DFT results

Calculations on Cs2PbCl4 in I4/mmm with HSEsol yield a cell volume per atom of 38.4 Å³/atom.
Calculations on Na2AgF4 in P21/c with r2SCAN (remark: the magnetic order is undecided) yield a magnetization M of 0.00 μ_B/atom.
With PBE, we obtain for CoNiB2 in I41md a bulk modulus B_0 of 278 GPa.
Calculations on Ca2Y2BeN4 in P4/nmm (start: r²SCAN) with GW (G0W0@r2SCAN) yield a theoretical band gap of 1.53 eV.